DFT (PBE) gives NiScY in Fmmm a magnetic moment per atom of 0.00 μB per atom.